Relaxed structures from a DFT study of a neutral S atom on Ge's site in clean Ge(001)-2×1

They can include metastable forms and reference structures, such as a clean host or a free molecule. Learned potentials proposed many of the starting structures, and made any amorphous part.

A slab (Ge111H16S), relaxed in r2SCAN+rVV10 with the first 32 atoms held:
128
Lattice="11.3144 0 0 0 11.3144 0 0 0 32.5" pbc="T T F"
H 3.415 0.586 6
H 9.072 0.586 6
H 5.071 2.242 6
H 10.728 2.242 6
H 0.586 3.415 6
H 6.244 3.415 6
H 2.242 5.071 6
H 7.899 5.071 6
H 3.415 6.244 6
H 9.072 6.244 6
H 5.071 7.899 6
H 10.728 7.899 6
H 0.586 9.072 6
H 6.244 9.072 6
H 2.242 10.728 6
H 7.899 10.728 6
Ge 4.243 1.414 7
Ge 9.9 1.414 7
Ge 1.414 4.243 7
Ge 7.072 4.243 7
Ge 4.243 7.072 7
Ge 9.9 7.072 7
Ge 1.414 9.9 7
Ge 7.072 9.9 7
Ge 0 0 8.414
Ge 5.657 0 8.414
Ge 2.829 2.829 8.414
Ge 8.486 2.829 8.414
Ge 0 5.657 8.414
Ge 5.657 5.657 8.414
Ge 2.829 8.486 8.414
Ge 8.486 8.486 8.414
Ge 1.414 1.415 9.817
Ge 7.071 1.414 9.825
Ge 4.243 4.243 9.824
Ge 9.9 4.243 9.818
Ge 1.414 7.071 9.825
Ge 7.072 7.072 9.817
Ge 4.243 9.9 9.818
Ge 9.9 9.9 9.825
Ge 2.828 0 11.225
Ge 8.486 -0.001 11.239
Ge 0 2.828 11.225
Ge 5.656 2.829 11.239
Ge 2.829 5.656 11.239
Ge 8.485 5.658 11.225
Ge -0.001 8.486 11.239
Ge 5.658 8.485 11.225
Ge 4.237 1.409 12.645
Ge 9.906 1.419 12.644
Ge 1.409 4.237 12.645
Ge 7.076 4.25 12.644
Ge 4.25 7.076 12.644
Ge 9.894 7.066 12.645
Ge 1.419 9.906 12.644
Ge 7.066 9.893 12.645
Ge 0.005 0.005 14.058
Ge 2.817 2.817 14.06
Ge 8.495 2.84 14.053
Ge 5.664 5.664 14.06
Ge 11.308 5.651 14.056
Ge 2.84 8.495 14.053
Ge 8.475 8.475 14.06
Ge 5.651 11.308 14.056
Ge 7.075 1.418 15.441
Ge 4.241 4.241 15.447
Ge 1.419 7.075 15.441
Ge 9.897 9.897 15.448
Ge 1.41 1.409 15.497
Ge 9.901 4.245 15.492
Ge 7.069 7.069 15.501
Ge 4.245 9.901 15.492
Ge 8.484 0.005 16.846
Ge 5.658 2.826 16.847
Ge 2.826 5.658 16.847
Ge 0.005 8.484 16.847
Ge 11.308 2.827 16.918
Ge 8.488 5.654 16.922
Ge 5.654 8.488 16.922
Ge 2.828 11.308 16.918
Ge 4.266 1.437 18.292
Ge 9.871 1.389 18.303
Ge 7.048 4.21 18.298
Ge 1.437 4.266 18.292
Ge 4.21 7.048 18.297
Ge 9.937 7.094 18.296
Ge 1.389 9.871 18.303
Ge 7.094 9.936 18.296
Ge 5.675 0.034 19.717
Ge 8.431 2.773 19.725
Ge 2.872 2.872 19.701
Ge 5.628 5.628 19.698
Ge 0.034 5.675 19.716
Ge 2.774 8.43 19.725
Ge 8.551 8.551 19.69
Ge 11.292 11.292 19.715
Ge 1.431 1.432 21.025
Ge 9.887 4.225 21.022
Ge 7.096 7.097 20.965
Ge 4.224 9.888 21.023
Ge 4.249 4.248 21.213
Ge 9.919 9.918 21.233
Ge 7.048 1.397 21.255
Ge 1.398 7.047 21.255
Ge 11.306 2.819 22.424
Ge 8.475 5.678 22.359
Ge 5.677 8.476 22.361
Ge 2.817 11.307 22.424
Ge 5.618 2.829 22.695
Ge 2.83 5.617 22.696
Ge 11.286 8.467 22.696
Ge 8.468 11.285 22.697
Ge 7.206 4.303 23.911
Ge 4.304 7.206 23.912
Ge 4.065 1.435 24.044
Ge 9.837 1.569 24.018
Ge 1.438 4.063 24.045
Ge 9.693 7.072 24.007
Ge 7.075 9.691 24.01
Ge 1.57 9.836 24.018
Ge 0.677 0.675 24.831
Ge 10.592 4.937 24.759
Ge 4.94 10.589 24.76
S 6.074 6.073 25.058
Ge 8.852 3.323 25.586
Ge 7.811 7.807 25.594
Ge 3.324 8.852 25.587
Ge 2.366 2.364 25.654

A slab (Ge111H16S), relaxed in r2SCAN+rVV10 with the first 32 atoms held:
128
Lattice="11.3144 0 0 0 11.3144 0 0 0 32.5" pbc="T T F"
H 3.415 0.586 6
H 9.072 0.586 6
H 5.071 2.242 6
H 10.728 2.242 6
H 0.586 3.415 6
H 6.244 3.415 6
H 2.242 5.071 6
H 7.899 5.071 6
H 3.415 6.244 6
H 9.072 6.244 6
H 5.071 7.899 6
H 10.728 7.899 6
H 0.586 9.072 6
H 6.244 9.072 6
H 2.242 10.728 6
H 7.899 10.728 6
Ge 4.243 1.414 7
Ge 9.9 1.414 7
Ge 1.414 4.243 7
Ge 7.072 4.243 7
Ge 4.243 7.072 7
Ge 9.9 7.072 7
Ge 1.414 9.9 7
Ge 7.072 9.9 7
Ge 0 0 8.414
Ge 5.657 0 8.414
Ge 2.829 2.829 8.414
Ge 8.486 2.829 8.414
Ge 0 5.657 8.414
Ge 5.657 5.657 8.414
Ge 2.829 8.486 8.414
Ge 8.486 8.486 8.414
Ge 1.414 1.414 9.817
Ge 7.072 1.414 9.825
Ge 4.243 4.243 9.824
Ge 9.9 4.243 9.818
Ge 1.414 7.072 9.825
Ge 7.071 7.071 9.816
Ge 4.243 9.9 9.818
Ge 9.9 9.9 9.825
Ge 2.828 0 11.225
Ge 8.486 0 11.24
Ge 0 2.828 11.225
Ge 5.657 2.829 11.239
Ge 2.829 5.657 11.239
Ge 8.486 5.658 11.224
Ge 0 8.486 11.24
Ge 5.658 8.486 11.224
Ge 4.237 1.409 12.644
Ge 9.906 1.42 12.645
Ge 1.409 4.237 12.644
Ge 7.077 4.25 12.643
Ge 4.25 7.077 12.643
Ge 9.893 7.066 12.644
Ge 1.42 9.906 12.645
Ge 7.066 9.893 12.644
Ge 0.011 0.011 14.058
Ge 2.822 2.822 14.058
Ge 8.491 2.837 14.054
Ge 11.303 5.646 14.054
Ge 5.67 5.67 14.058
Ge 2.837 8.491 14.054
Ge 8.479 8.479 14.06
Ge 5.646 11.303 14.054
Ge 7.069 1.411 15.439
Ge 4.247 4.247 15.443
Ge 1.411 7.069 15.439
Ge 9.903 9.903 15.447
Ge 1.417 1.417 15.498
Ge 9.897 4.241 15.493
Ge 7.076 7.076 15.502
Ge 4.241 9.897 15.493
Ge 8.485 0.005 16.846
Ge 5.658 2.827 16.842
Ge 2.827 5.658 16.842
Ge 0.005 8.485 16.846
Ge 11.309 2.828 16.919
Ge 8.492 5.657 16.924
Ge 5.657 8.492 16.924
Ge 2.828 11.309 16.919
Ge 4.271 1.436 18.291
Ge 9.875 1.385 18.303
Ge 7.051 4.207 18.293
Ge 1.436 4.271 18.291
Ge 4.207 7.051 18.293
Ge 9.937 7.101 18.299
Ge 1.385 9.875 18.303
Ge 7.101 9.938 18.299
Ge 5.711 0.063 19.72
Ge 2.836 2.836 19.695
Ge 8.463 2.799 19.721
Ge 5.605 5.605 19.685
Ge 0.063 5.711 19.72
Ge 2.799 8.463 19.721
Ge 8.529 8.529 19.701
Ge 11.256 11.256 19.724
Ge 1.39 1.39 21.027
Ge 9.925 4.256 21.017
Ge 7.061 7.061 20.962
Ge 4.256 9.925 21.017
Ge 4.218 4.218 21.19
Ge 7.104 1.423 21.26
Ge 1.423 7.104 21.26
Ge 9.887 9.887 21.265
Ge 8.532 5.729 22.35
Ge 5.729 8.532 22.35
Ge 2.829 0 22.419
Ge -0.001 2.829 22.419
Ge 5.605 2.817 22.667
Ge 2.817 5.605 22.667
Ge 11.287 8.463 22.742
Ge 8.463 11.287 22.742
Ge 7.117 4.395 23.852
Ge 4.395 7.117 23.853
Ge 4.26 1.249 24.04
Ge 10.04 1.409 24.027
Ge 1.249 4.26 24.04
Ge 9.748 7.003 24.046
Ge 7.003 9.748 24.047
Ge 1.41 10.04 24.027
Ge 2.117 2.117 24.823
Ge 9.245 3.598 24.859
Ge 3.598 9.245 24.858
S 6.136 6.136 25.103
Ge 0.432 0.432 25.633
Ge 10.874 5.324 25.574
Ge 7.924 7.924 25.555
Ge 5.324 10.875 25.574

A slab (Ge111H16S), relaxed in r2SCAN+rVV10 with the first 32 atoms held:
128
Lattice="11.3144 0 0 0 11.3144 0 0 0 32.5" pbc="T T F"
H 3.415 0.586 6
H 9.072 0.586 6
H 5.071 2.242 6
H 10.728 2.242 6
H 0.586 3.415 6
H 6.244 3.415 6
H 2.242 5.071 6
H 7.899 5.071 6
H 3.415 6.244 6
H 9.072 6.244 6
H 5.071 7.899 6
H 10.728 7.899 6
H 0.586 9.072 6
H 6.244 9.072 6
H 2.242 10.728 6
H 7.899 10.728 6
Ge 4.243 1.414 7
Ge 9.9 1.414 7
Ge 1.414 4.243 7
Ge 7.072 4.243 7
Ge 4.243 7.072 7
Ge 9.9 7.072 7
Ge 1.414 9.9 7
Ge 7.072 9.9 7
Ge 0 0 8.414
Ge 5.657 0 8.414
Ge 2.829 2.829 8.414
Ge 8.486 2.829 8.414
Ge 0 5.657 8.414
Ge 5.657 5.657 8.414
Ge 2.829 8.486 8.414
Ge 8.486 8.486 8.414
Ge 1.414 1.414 9.818
Ge 7.072 1.414 9.824
Ge 4.243 4.243 9.824
Ge 9.9 4.243 9.819
Ge 1.414 7.072 9.824
Ge 7.072 7.071 9.818
Ge 4.243 9.9 9.818
Ge 9.9 9.9 9.824
Ge 2.829 0.001 11.227
Ge 8.486 0 11.237
Ge 0 2.828 11.226
Ge 5.657 2.828 11.237
Ge 2.829 5.657 11.237
Ge 8.486 5.658 11.227
Ge 0 8.486 11.238
Ge 5.657 8.485 11.226
Ge 4.238 1.41 12.646
Ge 9.905 1.417 12.644
Ge 1.41 4.238 12.644
Ge 7.075 4.246 12.643
Ge 4.248 7.076 12.644
Ge 9.896 7.068 12.645
Ge 1.42 9.905 12.644
Ge 7.067 9.895 12.643
Ge 0.009 0.008 14.058
Ge 2.823 2.825 14.059
Ge 8.491 2.832 14.056
Ge 11.307 5.649 14.057
Ge 5.664 5.664 14.057
Ge 2.834 8.491 14.057
Ge 8.48 8.482 14.057
Ge 5.649 11.304 14.056
Ge 7.07 1.41 15.449
Ge 1.413 7.07 15.449
Ge 1.417 1.417 15.491
Ge 4.242 4.248 15.454
Ge 9.9 4.239 15.488
Ge 7.074 7.071 15.488
Ge 4.243 9.897 15.491
Ge 9.903 9.901 15.451
Ge 2.83 0 16.911
Ge 8.489 0.002 16.856
Ge 0.002 2.831 16.914
Ge 5.656 2.827 16.851
Ge 2.825 5.662 16.862
Ge 8.491 5.657 16.91
Ge 0 8.483 16.854
Ge 5.659 8.481 16.911
Ge 4.266 1.437 18.297
Ge 9.885 1.394 18.3
Ge 7.054 4.22 18.289
Ge 1.429 4.27 18.305
Ge 4.22 7.055 18.305
Ge 9.928 7.085 18.301
Ge 1.394 9.877 18.293
Ge 7.097 9.916 18.291
Ge 5.692 0.027 19.701
Ge 8.461 2.808 19.707
Ge 2.85 2.853 19.711
Ge 5.617 5.606 19.707
Ge 0.038 5.7 19.74
Ge 2.801 8.47 19.717
Ge 8.518 8.505 19.705
Ge 11.277 11.267 19.712
Ge 1.415 1.394 21.031
Ge 7.026 7.088 21.02
Ge 4.246 9.921 21.041
Ge 9.909 4.232 21.061
Ge 7.101 1.4 21.191
Ge 4.221 4.246 21.221
Ge 1.436 7.09 21.237
Ge 9.905 9.871 21.214
Ge 2.857 0.039 22.429
Ge 0.025 2.82 22.428
Ge 8.59 5.824 22.369
Ge 5.653 8.51 22.425
Ge 5.617 2.751 22.606
Ge 8.483 11.281 22.648
Ge 2.848 5.679 22.699
Ge 0.039 8.518 22.688
S 7.243 4.389 23.785
Ge 10.071 1.295 23.993
Ge 1.305 4.243 24.014
Ge 4.431 7.052 24.03
Ge 6.945 9.904 23.995
Ge 1.429 10.086 24.025
Ge 4.308 1.255 24.075
Ge 9.948 6.999 24.052
Ge 9.374 3.544 24.544
Ge 2.151 2.112 24.81
Ge 7.815 7.817 24.85
Ge 3.588 9.213 24.757
Ge 6.224 6.041 25.543
Ge 10.881 5.226 25.589
Ge 5.283 10.848 25.639
Ge 0.467 0.45 25.664

A slab (Ge111H16S), relaxed in r2SCAN+rVV10 with the first 32 atoms held:
128
Lattice="11.3144 0 0 0 11.3144 0 0 0 32.5" pbc="T T F"
H 3.415 0.586 6
H 9.072 0.586 6
H 5.071 2.242 6
H 10.728 2.242 6
H 0.586 3.415 6
H 6.244 3.415 6
H 2.242 5.071 6
H 7.899 5.071 6
H 3.415 6.244 6
H 9.072 6.244 6
H 5.071 7.899 6
H 10.728 7.899 6
H 0.586 9.072 6
H 6.244 9.072 6
H 2.242 10.728 6
H 7.899 10.728 6
Ge 4.243 1.414 7
Ge 9.9 1.414 7
Ge 1.414 4.243 7
Ge 7.072 4.243 7
Ge 4.243 7.072 7
Ge 9.9 7.072 7
Ge 1.414 9.9 7
Ge 7.072 9.9 7
Ge 0 0 8.414
Ge 5.657 0 8.414
Ge 2.829 2.829 8.414
Ge 8.486 2.829 8.414
Ge 0 5.657 8.414
Ge 5.657 5.657 8.414
Ge 2.829 8.486 8.414
Ge 8.486 8.486 8.414
Ge 1.414 1.414 9.818
Ge 7.072 1.414 9.824
Ge 4.243 4.243 9.825
Ge 9.9 4.243 9.818
Ge 1.415 7.072 9.824
Ge 7.071 7.071 9.818
Ge 4.243 9.9 9.818
Ge 9.9 9.9 9.824
Ge 2.829 0.001 11.226
Ge 8.486 0 11.238
Ge -0.001 2.829 11.227
Ge 5.658 2.829 11.238
Ge 2.829 5.658 11.238
Ge 8.485 5.657 11.226
Ge 0.001 8.486 11.238
Ge 5.657 8.485 11.226
Ge 4.239 1.41 12.644
Ge 9.905 1.419 12.646
Ge 1.409 4.238 12.643
Ge 7.077 4.247 12.646
Ge 4.248 7.077 12.646
Ge 9.895 7.066 12.642
Ge 1.421 9.906 12.645
Ge 7.067 9.895 12.643
Ge 0.011 0.009 14.058
Ge 2.824 2.824 14.055
Ge 8.491 2.833 14.06
Ge 11.305 5.65 14.055
Ge 5.667 5.666 14.058
Ge 2.835 8.493 14.059
Ge 8.481 8.48 14.054
Ge 5.649 11.305 14.055
Ge 4.242 4.246 15.449
Ge 1.409 7.072 15.447
Ge 9.903 9.9 15.445
Ge 1.421 1.417 15.492
Ge 7.066 1.411 15.451
Ge 9.901 4.24 15.491
Ge 7.077 7.073 15.491
Ge 4.244 9.901 15.493
Ge 8.49 -0.001 16.848
Ge 2.831 0.002 16.918
Ge 0.009 2.832 16.914
Ge 5.649 2.826 16.854
Ge 2.825 5.662 16.851
Ge 8.492 5.658 16.913
Ge 0 8.488 16.855
Ge 5.661 8.487 16.912
Ge 4.262 1.439 18.311
Ge 9.891 1.386 18.289
Ge 7.049 4.219 18.287
Ge 1.441 4.272 18.303
Ge 4.214 7.059 18.292
Ge 9.931 7.088 18.301
Ge 1.395 9.878 18.299
Ge 7.104 9.921 18.294
Ge 5.693 0.025 19.71
Ge 2.838 2.85 19.731
Ge 8.468 2.801 19.687
Ge 5.605 5.61 19.691
Ge 0.055 5.708 19.73
Ge 2.804 8.467 19.718
Ge 8.52 8.506 19.71
Ge 11.276 11.269 19.719
Ge 9.915 4.232 21.023
Ge 7 7.097 21.004
Ge 4.237 9.924 21.048
Ge 1.384 1.406 21.061
Ge 7.129 1.394 21.191
Ge 4.212 4.274 21.227
Ge 1.444 7.09 21.244
Ge 9.909 9.871 21.223
Ge 8.572 5.8 22.309
Ge 2.876 0.074 22.435
Ge 5.667 8.531 22.44
Ge 0.018 2.875 22.473
Ge 5.607 2.743 22.575
Ge 2.844 5.69 22.73
Ge 0.05 8.519 22.696
Ge 8.494 11.28 22.671
S 7.282 4.333 23.711
Ge 10.127 1.241 24.023
Ge 1.331 4.228 24.049
Ge 4.485 7.019 24.042
Ge 9.877 7.012 24.01
Ge 6.963 9.889 24.013
Ge 1.471 10.088 24.038
Ge 4.25 1.319 24.096
Ge 9.396 3.48 24.625
Ge 3.642 9.2 24.773
Ge 7.896 7.909 25.125
Ge 2.262 2.266 25.204
Ge 10.863 5.273 25.52
Ge 6.289 5.964 25.516
Ge 5.294 10.897 25.587
Ge 0.517 0.433 25.717

A slab (Ge111H16S), relaxed in r2SCAN+rVV10 with the first 32 atoms held:
128
Lattice="11.3144 0 0 0 11.3144 0 0 0 32.5" pbc="T T F"
H 3.415 0.586 6
H 9.072 0.586 6
H 5.071 2.242 6
H 10.728 2.242 6
H 0.586 3.415 6
H 6.244 3.415 6
H 2.242 5.071 6
H 7.899 5.071 6
H 3.415 6.244 6
H 9.072 6.244 6
H 5.071 7.899 6
H 10.728 7.899 6
H 0.586 9.072 6
H 6.244 9.072 6
H 2.242 10.728 6
H 7.899 10.728 6
Ge 4.243 1.414 7
Ge 9.9 1.414 7
Ge 1.414 4.243 7
Ge 7.072 4.243 7
Ge 4.243 7.072 7
Ge 9.9 7.072 7
Ge 1.414 9.9 7
Ge 7.072 9.9 7
Ge 0 0 8.414
Ge 5.657 0 8.414
Ge 2.829 2.829 8.414
Ge 8.486 2.829 8.414
Ge 0 5.657 8.414
Ge 5.657 5.657 8.414
Ge 2.829 8.486 8.414
Ge 8.486 8.486 8.414
Ge 1.415 1.414 9.818
Ge 7.071 1.414 9.824
Ge 4.243 4.243 9.824
Ge 9.9 4.243 9.818
Ge 1.414 7.072 9.824
Ge 7.072 7.071 9.819
Ge 4.243 9.9 9.818
Ge 9.9 9.9 9.824
Ge 2.829 0 11.227
Ge 8.486 0 11.237
Ge 0 2.829 11.226
Ge 5.656 2.828 11.237
Ge 2.828 5.658 11.237
Ge 8.486 5.657 11.227
Ge 0 8.486 11.238
Ge 5.657 8.486 11.226
Ge 4.239 1.41 12.646
Ge 9.905 1.42 12.644
Ge 1.409 4.239 12.643
Ge 7.075 4.247 12.643
Ge 4.246 7.077 12.644
Ge 9.896 7.067 12.645
Ge 1.419 9.906 12.644
Ge 7.067 9.896 12.643
Ge 0.005 0.006 14.057
Ge 2.819 2.821 14.056
Ge 8.492 2.836 14.057
Ge 5.661 5.663 14.055
Ge 11.311 5.652 14.057
Ge 2.837 8.495 14.058
Ge 8.477 8.479 14.056
Ge 5.654 11.309 14.059
Ge 4.239 4.242 15.448
Ge 9.898 9.899 15.449
Ge 1.411 1.414 15.491
Ge 7.077 1.413 15.454
Ge 9.9 4.246 15.488
Ge 1.416 7.074 15.451
Ge 7.067 7.071 15.488
Ge 4.246 9.902 15.491
Ge 2.829 0.001 16.911
Ge 5.656 2.828 16.85
Ge 11.309 2.83 16.911
Ge 2.831 5.659 16.856
Ge 8.486 5.663 16.91
Ge 5.659 8.487 16.914
Ge 11.311 8.486 16.854
Ge 8.49 11.31 16.862
Ge 4.266 1.438 18.297
Ge 9.884 1.391 18.304
Ge 7.049 4.224 18.289
Ge 1.43 4.268 18.291
Ge 4.223 7.056 18.3
Ge 9.913 7.1 18.301
Ge 1.391 9.879 18.292
Ge 7.099 9.914 18.305
Ge 5.681 0.021 19.71
Ge 8.434 2.787 19.706
Ge 2.855 2.862 19.701
Ge 5.636 5.631 19.707
Ge 0.018 5.689 19.705
Ge 2.781 8.447 19.712
Ge 8.528 8.523 19.74
Ge 11.298 11.286 19.718
Ge 1.437 1.414 21.041
Ge 9.916 4.196 21.02
Ge 4.223 9.899 21.03
Ge 7.059 7.08 21.061
Ge 7.075 1.391 21.221
Ge 4.228 4.271 21.191
Ge 1.385 7.075 21.214
Ge 9.918 9.921 21.238
Ge 2.869 0.025 22.43
Ge 0.024 2.822 22.423
Ge 8.65 5.759 22.367
Ge 5.646 8.508 22.427
Ge 5.581 2.788 22.605
Ge 2.796 5.654 22.648
Ge 8.506 0.016 22.701
Ge 0.032 8.524 22.689
S 7.216 4.417 23.785
Ge 9.881 1.6 24.029
Ge 1.419 4.114 23.992
Ge 9.826 7.115 24.049
Ge 4.124 7.241 23.995
Ge 7.069 9.786 24.014
Ge 1.599 9.914 24.025
Ge 4.086 1.477 24.075
Ge 6.371 6.544 24.559
Ge 0.727 0.76 24.758
Ge 10.646 4.982 24.846
Ge 4.938 10.633 24.813
Ge 8.867 3.393 25.539
Ge 2.364 2.453 25.637
Ge 8.058 8.05 25.592
Ge 3.275 8.949 25.666

A slab (Ge111H16S), relaxed in r2SCAN+rVV10 with the first 32 atoms held:
128
Lattice="11.3144 0 0 0 11.3144 0 0 0 32.5" pbc="T T F"
H 3.415 0.586 6
H 9.072 0.586 6
H 5.071 2.242 6
H 10.728 2.242 6
H 0.586 3.415 6
H 6.244 3.415 6
H 2.242 5.071 6
H 7.899 5.071 6
H 3.415 6.244 6
H 9.072 6.244 6
H 5.071 7.899 6
H 10.728 7.899 6
H 0.586 9.072 6
H 6.244 9.072 6
H 2.242 10.728 6
H 7.899 10.728 6
Ge 4.243 1.414 7
Ge 9.9 1.414 7
Ge 1.414 4.243 7
Ge 7.072 4.243 7
Ge 4.243 7.072 7
Ge 9.9 7.072 7
Ge 1.414 9.9 7
Ge 7.072 9.9 7
Ge 0 0 8.414
Ge 5.657 0 8.414
Ge 2.829 2.829 8.414
Ge 8.486 2.829 8.414
Ge 0 5.657 8.414
Ge 5.657 5.657 8.414
Ge 2.829 8.486 8.414
Ge 8.486 8.486 8.414
Ge 1.414 1.414 9.818
Ge 7.072 1.414 9.825
Ge 4.243 4.243 9.824
Ge 9.9 4.243 9.818
Ge 1.414 7.072 9.824
Ge 7.071 7.071 9.818
Ge 4.243 9.9 9.818
Ge 9.9 9.9 9.824
Ge 2.829 0.001 11.226
Ge 8.486 0.001 11.238
Ge 0 2.828 11.226
Ge 5.658 2.829 11.238
Ge 2.829 5.658 11.238
Ge 8.485 5.657 11.226
Ge 0.001 8.487 11.238
Ge 5.657 8.485 11.227
Ge 4.239 1.41 12.644
Ge 9.906 1.42 12.646
Ge 1.409 4.238 12.643
Ge 7.076 4.248 12.646
Ge 4.247 7.076 12.646
Ge 9.895 7.066 12.642
Ge 1.42 9.906 12.645
Ge 7.067 9.895 12.643
Ge 0.007 0.007 14.059
Ge 2.819 2.821 14.055
Ge 8.495 2.838 14.059
Ge 5.661 5.662 14.06
Ge 11.309 5.652 14.054
Ge 2.838 8.496 14.058
Ge 8.478 8.477 14.055
Ge 5.653 11.309 14.055
Ge 7.075 1.413 15.449
Ge 1.414 7.075 15.446
Ge 9.901 9.895 15.447
Ge 1.415 1.415 15.493
Ge 4.24 4.238 15.451
Ge 9.902 4.248 15.491
Ge 7.069 7.072 15.491
Ge 4.246 9.906 15.491
Ge 2.828 5.661 16.849
Ge 2.83 0.002 16.918
Ge 0.001 2.832 16.912
Ge 5.654 2.82 16.854
Ge 8.487 5.663 16.913
Ge 0.002 8.486 16.855
Ge 5.661 8.494 16.914
Ge 8.491 11.311 16.851
Ge 4.267 1.433 18.311
Ge 9.887 1.385 18.292
Ge 7.047 4.22 18.286
Ge 1.436 4.274 18.294
Ge 4.215 7.063 18.289
Ge 9.917 7.102 18.301
Ge 1.393 9.881 18.3
Ge 7.101 9.926 18.303
Ge 5.679 0.009 19.73
Ge 8.438 2.776 19.691
Ge 2.854 2.862 19.71
Ge 5.63 5.639 19.687
Ge 0.021 5.69 19.71
Ge 2.783 8.447 19.719
Ge 8.537 8.54 19.73
Ge 11.297 11.29 19.719
Ge 9.926 4.171 21.003
Ge 7.06 7.087 21.024
Ge 1.44 1.406 21.051
Ge 4.234 9.871 21.06
Ge 7.102 1.382 21.226
Ge 4.223 4.298 21.191
Ge 1.386 7.079 21.223
Ge 9.919 9.929 21.244
Ge 8.628 5.742 22.308
Ge 2.905 0.047 22.44
Ge 0.045 2.836 22.44
Ge 5.702 8.505 22.473
Ge 5.571 2.776 22.574
Ge 8.516 0.013 22.729
Ge 2.796 5.665 22.67
Ge 0.034 8.535 22.696
S 7.164 4.45 23.713
Ge 9.847 1.653 24.041
Ge 1.405 4.132 24.011
Ge 9.838 7.049 24.008
Ge 4.071 7.297 24.023
Ge 1.603 9.954 24.039
Ge 4.15 1.422 24.099
Ge 7.055 9.818 24.051
Ge 6.311 6.565 24.617
Ge 0.715 0.811 24.771
Ge 10.732 5.062 25.112
Ge 5.095 10.749 25.207
Ge 8.791 3.455 25.514
Ge 8.099 8.034 25.519
Ge 2.41 2.464 25.588
Ge 3.264 9.004 25.722

A slab (Ge111H16S), relaxed in r2SCAN+rVV10 with the first 32 atoms held:
128
Lattice="11.3144 0 0 0 11.3144 0 0 0 32.5" pbc="T T F"
H 3.415 0.586 6
H 9.072 0.586 6
H 5.071 2.242 6
H 10.728 2.242 6
H 0.586 3.415 6
H 6.244 3.415 6
H 2.242 5.071 6
H 7.899 5.071 6
H 3.415 6.244 6
H 9.072 6.244 6
H 5.071 7.899 6
H 10.728 7.899 6
H 0.586 9.072 6
H 6.244 9.072 6
H 2.242 10.728 6
H 7.899 10.728 6
Ge 4.243 1.414 7
Ge 9.9 1.414 7
Ge 1.414 4.243 7
Ge 7.072 4.243 7
Ge 4.243 7.072 7
Ge 9.9 7.072 7
Ge 1.414 9.9 7
Ge 7.072 9.9 7
Ge 0 0 8.414
Ge 5.657 0 8.414
Ge 2.829 2.829 8.414
Ge 8.486 2.829 8.414
Ge 0 5.657 8.414
Ge 5.657 5.657 8.414
Ge 2.829 8.486 8.414
Ge 8.486 8.486 8.414
Ge 1.414 1.415 9.818
Ge 7.071 1.414 9.825
Ge 4.243 4.243 9.825
Ge 9.9 4.242 9.818
Ge 1.414 7.071 9.825
Ge 7.072 7.071 9.818
Ge 4.242 9.9 9.818
Ge 9.9 9.9 9.824
Ge 2.828 0.001 11.226
Ge 8.486 0 11.238
Ge 0 2.829 11.225
Ge 5.657 2.829 11.239
Ge 2.829 5.658 11.239
Ge 8.486 5.655 11.226
Ge 0 8.486 11.238
Ge 5.657 8.486 11.225
Ge 4.238 1.41 12.644
Ge 9.906 1.419 12.643
Ge 1.408 4.238 12.644
Ge 7.076 4.247 12.647
Ge 4.248 7.078 12.644
Ge 9.895 7.064 12.644
Ge 1.419 9.906 12.644
Ge 7.065 9.895 12.644
Ge 0.004 0.005 14.057
Ge 2.818 2.819 14.056
Ge 8.497 2.836 14.058
Ge 5.662 5.664 14.058
Ge 11.31 5.652 14.058
Ge 2.839 8.498 14.056
Ge 8.474 8.473 14.054
Ge 5.652 11.309 14.057
Ge 7.075 1.414 15.449
Ge 4.236 4.243 15.446
Ge 1.418 7.078 15.446
Ge 9.896 9.892 15.442
Ge 1.413 1.41 15.492
Ge 9.903 4.244 15.493
Ge 7.068 7.069 15.495
Ge 4.246 9.905 15.494
Ge 5.654 2.829 16.845
Ge -0.001 8.487 16.849
Ge 8.483 11.302 16.849
Ge 2.827 -0.001 16.919
Ge 0.004 2.829 16.914
Ge 2.829 5.663 16.853
Ge 8.488 5.656 16.915
Ge 5.654 8.487 16.918
Ge 4.268 1.442 18.297
Ge 9.885 1.376 18.283
Ge 7.04 4.221 18.291
Ge 1.439 4.273 18.298
Ge 4.211 7.059 18.304
Ge 9.927 7.092 18.296
Ge 1.391 9.872 18.3
Ge 7.094 9.916 18.306
Ge 5.66 0.013 19.712
Ge 8.433 2.762 19.679
Ge 2.881 2.886 19.711
Ge 5.634 5.642 19.708
Ge 0.031 5.69 19.719
Ge 2.769 8.439 19.731
Ge 8.542 8.522 19.718
Ge 11.293 11.288 19.712
Ge 1.435 1.438 21.012
Ge 9.885 4.195 20.986
Ge 7.047 7.119 21.037
Ge 4.228 9.876 21.044
Ge 7.093 1.361 21.205
Ge 4.221 4.316 21.231
Ge 9.922 9.907 21.224
Ge 1.402 7.049 21.258
Ge 2.839 0.032 22.411
Ge 0.001 2.831 22.404
Ge 8.535 5.688 22.354
Ge 5.609 8.471 22.472
Ge 5.609 2.78 22.579
Ge 11.298 8.478 22.694
Ge 8.474 11.26 22.688
Ge 2.851 5.713 22.759
S 7.137 4.361 23.756
Ge 9.833 1.567 23.964
Ge 1.462 4.076 24.012
Ge 1.573 9.885 24.021
Ge 4.124 1.421 24.07
Ge 4.385 7.127 24.103
Ge 9.717 7.081 24.071
Ge 7.149 9.66 24.051
Ge 0.673 0.727 24.804
Ge 10.612 4.936 24.752
Ge 5.006 10.551 24.767
Ge 8.715 3.334 25.428
Ge 6.155 5.926 25.489
Ge 2.391 2.398 25.644
Ge 3.314 8.903 25.585
Ge 7.962 7.895 25.653
